DFT results

## CdHg$_{5}$STe$_{5}$ (space group Cm), neutral Cd self-interstitial (Cd$_{\mathrm{i}}$), 36-atom cell, from the pure elements
PET-MAD-S 1.6 (machine-learned potential) results
remark: doubtful: a label or description may not fit the structure that was computed
E$_{form}$: 0.53 eV

## (110)-oriented Ag$_{9}$Cu surface (space group Pmmm), 6.9 Å film
PBEsol results
remark: doubtful
N(E) within ~0.2 eV of E$_{F}$: 0.267 states/eV per atom

## LaTi$_{2}$Ir$_{2}$ (space group I4/mmm), neutral vacancy on the La sublattice (V$_{\mathrm{La}}$), 25-atom cell, from the pure elements
HSE06 results
remark: doubtful: it includes the strain energy of another functional's geometry
E$_{form}$: 4.18 eV

## MnPt$_{4}$Co$_{5}$ (space group P4/m)
PBEsol results
average volume per atom: 12.7 Å3/atom